Calculated properties

formula; symmetry; functional; elastic Debye temperature [K]
Cd2ZnSeTe2; P3m1; PBEsol; 185.1